Calculated properties

At the PBE+D3 level, CaMgCl<sub>4</sub> (C2/m, No. 12) (remark: doubtful: it includes the strain energy of another functional's geometry) shows a formation energy referenced to the P-3m1 phases of MgCl<sub>2</sub> and CaCl<sub>2</sub> of 22.47 meV per atom.
According to PBE+D3, Ca<sub>3</sub>MgCl<sub>8</sub> (C2/m, No. 12) (remark: doubtful: it includes the strain energy of another functional's geometry) has a formation energy referenced to the P-3m1 phases of MgCl<sub>2</sub> and CaCl<sub>2</sub> of 15.43 meV per atom.